Simulation summary

formula, symmetry, system, method, maximum dynamically screened moment of a d shell in the paramagnetic state [μB], maximum short-time (τ = 0) d-shell moment [μB], quasiparticle mass enhancement 1/Z
MoTe4V, No. 187, -, PBEsol+DMFT, 0.776, 2.009, 1.741
V2Mn3Al, Cmmm, +0.8% uniaxial strain along [100], PBEsol+DMFT, 1.076, 2.293, 2.180